Computed values

| compound | system | theory | remark | dipolar hyperfine constant T for ⁴⁷Ti (A∥ = a$_{iso}$ + 2T) [MHz] |
|---|---|---|---|---|
| 4H-SiC | defect pair of substitutional titanium on the silicon site and substitutional oxygen on the carbon site, 4H polytype, charge -1, spin 1/2, on the hexagonal site of C and the quasi-cubic site of Si, about Cs symmetry, nucleus: Ti with 1 O at 2.04 Å, 3 C at 2.07 to 2.30 Å and 1 Si at 2.61 Å, part of the defect and with the most spin | DD-PBE0 on HSE06 geometries | transition-metal guests' couplings missed their lab check; the orbital term is left out, and may be large | 11.5 |
| AlN | defect pair of substitutional titanium on the aluminum site and substitutional lithium on the aluminum site, charge -2, spin 1/2, about Cs symmetry, nucleus: Ti with 4 N at 1.86 to 2.16 Å, part of the defect and with the most spin | DD-PBE0 on HSE06 geometries | transition-metal guests' couplings missed their lab check; the orbital term is left out, and may be large | 15.8 |